Computed values

TASK run on tetragonal IrAl8 [I4/mmm, #139] finished: density of states within about 0.2 eV of the Fermi level = 0.383 states/eV per atom